First-principles data

Task: estimate the rev-vdW-DF2 result for PdReSe4 in P3m1 (at 1.5 GPa).
Answer: near-Fermi-level density of states (DOS, window half-width ≈ 0.2 eV) 0.675 states/eV per atom, spin polarization near the Fermi level 58.22 % and max. atomic spin moment ms 0.794 μ_B

Measurements on unstrained O2Ti (anatase, I41/amd) find a hole mass of 0.8 m_e.
Q: What does revPBE give for baddeleyite-type O2Ti in P2_1/c (biaxially strained by -1.5% in the (010) plane)?
A: The direction-averaged hole mass mh (harmonic mean) is 1.045 mₑ.